Simulation summary

Q: What does GGA-PBEsol give for orthorhombic Y3SbP2 [Immm, No. 71]?
A: The mean interatomic distance between phosphorus and its 6 nearest neighbouring atoms is 2.849 Å.

Q: What does GGA-PBE give for a (100)-cut slab of Fe2Co5 (approximately 8 Å thick, {310} in cubic notation, with titanium replacing the outermost iron) (remark: doubtful)?
A: The workfunction is 4.0 eV.

Q: What does r²SCAN give for a neutral B vacancy in Ni23B6 [Fm-3m] (29-atom cell, B-rich) (remark: doubtful: it includes the strain energy of another functional's geometry)?
A: The formation energy is 1.8 eV.

Task: estimate the GGA-PBEsol result for orthorhombic CoCuSi2 [Pmn21, No. 31].
Answer: DOS within ~0.2 eV of E_F 0.352 states/eV per atom

Q: What does MACE-MPA-0 (machine-learned potential) give for tetragonal LaCoSi [P4/nmm, No. 129]?
A: The atomic volume is 20 Å^3/atom.

Q: What does GGA-PBE give for a (100)-oriented orthorhombic MoGe2 surface (6.3 Å slab) (remark: doubtful: it includes the strain energy of another functional's geometry)?
A: The γ_surf is 1.7 J m⁻².

Q: What does GGA-PBE give for a (100)-oriented orthorhombic KO3Cl surface [Pnma, No. 62] (20.7 Å slab)?
A: The avg. NN distance r_NN is 1.788 Å, the slab thickness between the outermost nuclei is 19.02 Å and the smallest interatomic separation is 1.507 Å.

Task: estimate the PBE+rVV10L result for a (100)-oriented orthorhombic TiNiSi surface (12.3 Å slab).
Answer: calculated band gap E_g 0.0 eV

Task: estimate the PBE+D3(BJ) result for Bi at the Zr position in monoclinic ZrTiSe4 [P2/m, No. 10] (+2.4% (100) epitaxial strain, dopant fraction 1/4).
Answer: substitution energy 3.5 eV

Q: What does r²SCAN give for orthorhombic Sr8GaHg7 [Cmmm, No. 65] (pair in the middle configuration)?
A: The DOS within ~0.4 eV of E_F is 0.633 states/eV per atom and the defect–defect interaction energy (negative if attractive) is -0.015 eV.

Task: estimate the PBE+D3(BJ) result for a 2D sheet of monoclinic Sb2S3 [C2/m, No. 12] (2-layer stack).
Answer: conduction band minimum below the vacuum level 4.8 eV

Task: estimate the rev-vdW-DF2 result for a 2D sheet of tetragonal Fe2SSe [P4mm, No. 99] (2-layer stack) (remark: doubtful).
Answer: avg. NN distance r_NN 2.193 Å, thickness excluding van der Waals radii 7.848 Å and average interlayer spacing 5.235 Å

Task: estimate the LDA result for a 2D sheet of alpha-TiCl3 (2-layer stack).
Answer: workfunction 5.3 eV

Task: estimate the LDA result for orthorhombic HfZr2TiNbN5 [Imm2, No. 44].
Answer: DOS within ~0.4 eV of E_F 0.392 states/eV per atom

Task: estimate the GGA-PBE result for a 2D sheet of monoclinic WSSe [Pm, No. 6] (1-layer-thick film) (remark: doubtful).
Answer: conduction band minimum below the vacuum level 3.1 eV

Task: estimate the PBE+rVV10L result for monoclinic HfTiV2O8 [Cm, No. 8].
Answer: DOS within ~0.4 eV of E_F 0.242 states/eV per atom, spin polarization near the Fermi level 90.10 % and highest spin magnetic moment among all atomic sites 1.038 Bohr magnetons

Task: estimate the GGA-PBE result for a neutral Au antisite on the Sb site in cubic AuSb2 [Pa-3, No. 205] (periodic cell with 24 atoms).
Answer: DOS within ~0.4 eV of E_F 0.456 states/eV per atom

Q: What does rVV10 give for a 2D sheet of rhombohedral SnSb2Te4 [R-3m, No. 166] (1-layer-thick film)?
A: The heat of formation is -0.1 eV atom⁻¹.

Q: What does r2SCANh give for ZnCd3S3Se [Amm2]?
A: The calculated band gap E_g is 2.1 eV.

Q: What does r²SCAN give for a (001)-oriented FeB-type HfSi surface (10.4 Å slab)?
A: The workfunction is 4.1 eV.

Task: estimate the LDA result for cubic GeCSn14 [F-43m, No. 216] (remark: doubtful: it includes the strain energy of another functional's geometry).
Answer: ΔE_mix vs. P-43m GeSn7 and P-43m CSn7 13.70 meV per atom

Task: estimate the GGA-PBEsol result for a (10-10)-oriented hexagonal LaNiZn surface [P-62m, No. 189] (6.2 Å slab).
Answer: γ_surf 1.3 J m⁻²

Q: What does SevenNet-l3i5 (machine-learned potential) give for NbMoN2 [Pmm2]?
A: The bulk elastic modulus is 314 GPa.

Q: What does PBE+rVV10L+U give for a 2D sheet of CrBr2Cl?
A: The net magnetization is 0.8 μB per atom.